Cd6Te5Se [Cm], +2.25% biaxial strain in the (010) plane, other dimensions held / hybrid DFT (HSE06) / calculated smallest direct gap: 1.166 eV / energy relative to the unstrained cell: 9.572 meV/atom / mean in-plane stress, positive in tension: 1.901 GPa